Simulation summary

At the GGA-PBEsol level, EuPb3 (Pm-3m, cubic) (remark: not the ground state; without LO-TO splitting) shows a highest zone-center phonon of 107 cm⁻¹.